Computed values

[r2SCAN meta-GGA] Nb2Be3Al (R-3m): calculated band gap = 0.00 eV
[r2SCAN+U] hexagonal RbVF3 (P63/mmc): calculated band gap = 3.00 eV